crystal  symmetry  method  bulk modulus B_0 [GPa]
K2CdH4  Pnma  r²SCAN  17
Mn2ZrTe4  P21/m  r2SCAN+rVV10  44
WRe2C2  P63/mmc  r²SCAN  416
Ni3Ir2Cu2Pb intermetallic  P4/nmm, No. 129  r²SCAN  103
SbAs3Te6  P21/m  r2SCAN+rVV10  25
barium tantalum oxide (Ba6Ta5O18)  R-3m, No. 166  r²SCAN  135
Y4Sb3O  I-42d, No. 122  r²SCAN  70
Cu5SeS3  R3m  r²SCAN  88